[PBEsol] amorphous SiO2 surface carrying 4.1 × 10¹⁴ OH/cm², band of the Si-O stretch of OH bonded to Si (mixed with the bend of OH bonded to Si; motion of the slab's own bonds; the lower in wavenumber of 2 such; one mode per cell) at the reacting site after the step O-H* + SiCl4 → O-SiCl3* + HCl, 1.5 nm² cell (remark: such values missed their lab check in r2SCAN+rVV10; one small patch, and a learned potential made the glass; another conformer than in r2SCAN+rVV10; the product may have lower forms): harmonic vibrational frequency = 887 cm⁻¹
[rev-vdW-DF2] clean Si(001)-2×1, band of the wag of NH2 bonded to Ge (mixed with the Ge-N stretch of NH2 bonded to Ge; one mode per cell) at the reacting site after the step NH3(g) → NH2* + H* (at neighbouring atoms of two dimers in one row (bare Ge and bare Ge)), 2.4 nm² cell (remark: the product may have lower forms): harmonic vibrational frequency = 658 cm⁻¹